Task: estimate the HSE06 hybrid DFT result for Ba substituting for Hf (BaHf) in monoclinic HfO<sub>2</sub> (P2<sub>1</sub>/c) (net spin 1 μB at charge +1 and 0 μB at charge 0) (remark: the host also self-traps holes; such energies were too low in their lab check).
Answer: vertical excitation energy from the VBM to the defect level, initial charge state +1 2.16 eV

Task: estimate the r2SCAN meta-GGA result for Re substituting for Si (ReSi) in β-Si<sub>3</sub>N<sub>4</sub> (net spin 2 μB at charge -5 and 1 μB at charge -6) (remark: an unsure charge correction; such energies were too low in their lab check).
Answer: vertical excitation energy from the defect level to the CBM, initial charge state -6 0.83 eV and vertical emission energy for radiative hole capture at charge state -6 4.16 eV